{"formula": "LiCu3", "sg": "No. 166", "xc": "r2SCAN+rVV10", "average DOS within approximately ±0.4 eV of the Fermi level [states/eV per atom]": 0.266}
{"formula": "Na2TeF6", "sg": "No. 149", "xc": "DFT (PBEsol)", "formation energy per atom [eV/atom]": -2.42}
{"formula": "chalcopyrite cadmium germanium phosphide", "sg": "No. 122", "case": "Br_P, substitution level 1/16", "xc": "HSE06 hybrid DFT", "ΔE_sub [eV]": 0.96}
{"formula": "Nb2CrRu", "sg": "No. 123", "case": "(110) face, 4.4 Å thick film", "xc": "mBEEF", "workfunction [eV]": 4.39}
{"formula": "SmCoSb2", "sg": "No. 129", "xc": "DFT (PBEsol)", "remark": "doubtful", "average DOS within approximately ±0.2 eV of the Fermi level [states/eV per atom]": 2.611, "spin polarisation near the Fermi level [%]": 80.78}
{"formula": "Pt3Cu4", "sg": "I4/mmm", "case": "(101) surface, 8.2 Å film", "xc": "r2SCAN+SOC", "average DOS within approximately ±0.2 eV of the Fermi level [states/eV per atom]": 0.707}
{"formula": "ScHfPt6", "sg": "P4/mmm", "xc": "DFT (PBEsol)", "a [Å]": 3.970, "cell parameter along the c axis [Å]": 7.930}
{"formula": "FeNiGe", "sg": "No. 189", "xc": "r2SCAN+rVV10", "average DOS within approximately ±0.4 eV of the Fermi level [states/eV per atom]": 0.651, "spin polarisation near the Fermi level [%]": -49.43, "max. atomic spin moment ms [μB]": 2.696}
{"formula": "Nb4NiPt", "sg": "No. 10", "xc": "optPBE-vdW", "average DOS within approximately ±0.4 eV of the Fermi level [states/eV per atom]": 0.844, "excess enthalpy over a mechanical mixture of Fmmm Nb2Pt and Fmmm Nb2Ni [meV atom⁻¹]": -10.75}
{"formula": "3R-LaCuO2", "case": "Cd_Cu, 25% Cd substitution", "xc": "r2SCAN+D4", "total magnetization of the cell [μB]": 1, "max. atomic spin moment ms [μB]": 0.143}
{"formula": "Ta7Mo", "case": "(100) thin film, ~9 Å slab cut parallel to {110} of the cubic parent structure, with Cr occupying the outermost Mo sites", "xc": "SG4", "average DOS within approximately ±0.2 eV of the Fermi level [states/eV per atom]": 1.151}
{"formula": "CaIrP", "case": "(100) thin film, ca. 8 Å thick, in the ordered crystal's own setting, outermost Ca sites occupied by La", "xc": "HISS", "calculated energy band gap [eV]": 0.00}
{"formula": "MnP-type vanadium monosulfide", "xc": "MS-B86bl", "R at 589 nm [%]": 52.19, "index of refraction n for 589 nm light": 3.198, "extinction coefficient at 589 nm": 3.022, "index of refraction n for 193 nm light": 2.381, "extinction coefficient at 193 nm": 1.778}
{"formula": "Hf3GaN2", "sg": "No. 194", "case": "B_i^{0}, relative to the pure elements, supercell of 48 atoms", "xc": "DFT (PBEsol)", "formation enthalpy [eV]": 0.31}
{"formula": "HfV3O8", "sg": "Pmmm", "case": "In substituting for V (site 1 of 3), 1 in 9", "xc": "r2SCAN meta-GGA", "a [Å]": 3.055, "lattice parameter b [Å]": 6.479, "cell parameter along the c axis [Å]": 6.511, "⟨dNN⟩ (dopant site, 6-fold coordination) [Å]": 2.136, "change in average atomic volume [%]": 2.095}
{"formula": "TiVCSi", "sg": "Pmm2", "xc": "r2SCAN meta-GGA", "a [Å]": 2.895, "lattice parameter b [Å]": 5.541, "cell parameter along the c axis [Å]": 6.306}
{"formula": "Ca2Rh3P", "sg": "No. 166", "case": "Rh_Ca^{0}, relative to the pure elements, supercell of 24 atoms", "xc": "DFT (PBEsol)", "formation enthalpy [eV]": 2.16}
{"formula": "HfSn2SiO8", "sg": "No. 71", "case": "(010) face, 9.8 Å thick film", "xc": "DFT (PBEsol)", "VBM depth below vacuum [eV]": 6.59}
{"formula": "Mg2MnCl6", "sg": "No. 12", "case": "two-dimensional (2D) nanosheet, thickness of 2 layers", "xc": "vdW-DF-C09", "VBM depth below vacuum [eV]": 6.31}
{"formula": "rhombohedral CaC6", "case": "(10-10) face, 5.0 Å thick film", "xc": "r2SCAN meta-GGA", "surface energy γ [J/m²]": 2.58}
{"formula": "ScTiCu4GaAl", "sg": "No. 123", "case": "Zn_Cu, substitution level 1/16", "xc": "DFT (PBEsol)", "average DOS within approximately ±0.4 eV of the Fermi level [states/eV per atom]": 0.319}
{"formula": "TaRh2Al", "case": "(110) thin film, roughly 10 Å in thickness, outermost Al sites occupied by In", "xc": "HSE06 hybrid DFT", "workfunction [eV]": 4.51}
{"formula": "Ti2CoNi", "sg": "No. 38", "xc": "HSE06 hybrid DFT", "remark": "doubtful: it includes the strain energy of another functional's geometry", "excess enthalpy over a mechanical mixture of Cmcm TiCo and Cmcm TiNi [meV atom⁻¹]": 26.35}
{"formula": "NbAu2", "sg": "P6/mmm", "case": "In substituting for Nb, 1 in 9", "xc": "DFT (PBEsol)", "remark": "doubtful", "ΔE_sub [eV]": 1.14}
{"formula": "CrGeO4", "sg": "No. 109", "case": "(110) face, 8.8 Å thick film", "xc": "DFT (PBEsol)", "surface energy γ [J/m²]": 1.15}
{"formula": "K2Ag2GeSe4", "sg": "No. 70", "case": "(010) face, 13.7 Å thick film", "xc": "DFT (PBEsol)", "surface energy γ [J/m²]": 0.25}
{"formula": "PtPd2Au", "sg": "No. 166", "case": "(10-10) face, 8.0 Å thick film", "xc": "HSE06 hybrid DFT", "workfunction [eV]": 5.25}
{"formula": "Be3Nb", "sg": "No. 166", "case": "V_Be^{0} (site 3 of 3), supercell of 48 atoms", "xc": "r2SCAN meta-GGA", "mean outward relaxation of the nearest neighbours around the defect [Å]": -0.012, "maximum host-atom displacement [Å]": 0.227}
{"formula": "Ru2BiO6", "sg": "No. 162", "case": "(11-20) face, 10.4 Å thick film", "xc": "mBEEF", "workfunction [eV]": 5.62}
{"formula": "plutonium oxyfluoride (PuOF)", "sg": "No. 129", "case": "(100) face, 5.9 Å thick film", "xc": "HSE06 hybrid DFT", "remark": "doubtful: it includes the strain energy of another functional's geometry", "surface energy γ [J/m²]": 0.72}
{"formula": "SrCaGe4O10", "sg": "No. 1", "xc": "GW (G₀W₀@r2SCAN)", "strong-absorption onset (α = 10 μm⁻¹) [eV]": 6.072, "R at 589 nm [%]": 8.949, "index of refraction n for 589 nm light": 1.854, "extinction coefficient at 589 nm": 0.000, "index of refraction n for 193 nm light": 2.181, "extinction coefficient at 193 nm": 0.203}
{"formula": "CaPtGe", "sg": "Imm2", "case": "(100) surface, 4.3 Å film", "xc": "HSE06 hybrid DFT", "remark": "doubtful", "workfunction [eV]": 3.13}